Simulation summary

We ran PBE+D3(BJ) on AlNbAs2Cl2 (P2/m) (at 4 GPa) (remark: doubtful) and found that its electronic density of states near the Fermi level (within about 0.2 eV) is 0.472 states/eV per atom.
When GaSbP2 (P3m1) is calculated with PBE+D3(BJ), the electronic density of states near the Fermi level (within about 0.2 eV) is 0.355 states/eV per atom.